r²SCAN gives FeNiAu2 intermetallic (No. 99) a density of states within about 0.2 eV of the Fermi level of 0.567 states/eV per atom, a mean Fermi velocity of 4.230 10⁵ m/s, a spin polarisation near the Fermi level of -55.45 % and a largest spin moment on one atom of 3.140 μB.

PBEsol gives TiCu2Al (Fm-3m) (on the lattice of TiIr2Al) a density of states within about 0.2 eV of the Fermi level of 0.451 states/eV per atom and a mean Fermi velocity of 4.737 10⁵ m/s.

GFN1-xTB (tight binding) predicts that SnTi3S8 (R-3m) (remark: doubtful: it relaxed to a cell whose proportions differ from the given one's by over 8%; without LO-TO splitting) has a top optical phonon of 357 cm⁻¹.

PBEsol predicts that V3Al2C2N3 (No. 160) ((10-10) biaxial strain, ε = -2%) has a volume of 8.3 Å³ per atom.